[r2SCAN+U] ZnNiGeO4 [P4122]: 11 component of the elastic stiffness tensor in Voigt notation = 329 GPa, 12 component of the elastic stiffness tensor in Voigt notation = 105 GPa, 13 component of the elastic stiffness tensor in Voigt notation = 155 GPa, 33 component of the elastic stiffness tensor in Voigt notation = 255 GPa, 44 component of the elastic stiffness tensor in Voigt notation = 107 GPa, 66 component of the elastic stiffness tensor in Voigt notation = 56.2 GPa